DFT results

According to DFT-PBEsol, Si3CGe2 (I-4m2) (-2.4% uniaxial strain along [110]) (remark: without LO-TO splitting) has an ω$_{max}$(Γ) of 579 1/cm.
According to DFT (LDA), rhombohedral Y$_{2}$GeBr$_{2}$ (R$\bar{3}$m) has an elastic modulus C$_{44}$ of 11.95 GPa and a Poisson's ratio (Hill) of 0.275.
At the DFT-HSE06 level, cubic TaNb$_{3}$ (Fm$\bar{3}$m) shows a formation energy per atom of 0.00 eV/atom.
At the PET-OMAD-S (machine-learned potential) level, BaMg3Se4 (Pm-3m) shows a formation energy per atom of -1.18 eV/atom.